Calculations on trigonal LiGeS (P3̄m1, No. 164) with HSE yield a theoretical Eg of 0.41 eV. Calculations on SmBiO2Br2 (P4mm) with r2SCAN+rVV10 (remark: 4f levels left out) yield a theoretical Eg of 2.71 eV. Calculations on BeInAlS4 (I-4) with HSE yield a theoretical Eg of 3.43 eV. Calculations on monoclinic Na₄IrSbO₆ (C2, No. 5) with r²SCAN yield a theoretical Eg of 1.78 eV.